Computed values

According to HSE06, rhombohedral Cl6MnNaRb3 (R-3m) has a maximum absolute site-projected moment within Mn spheres of 4.51 μB. According to HSE06, rhombohedral BiCaIn2O6 (R3) has a maximum absolute site-projected moment within O spheres of 0.19 μB and a maximum absolute site-projected moment within Bi spheres of 0.12 μB.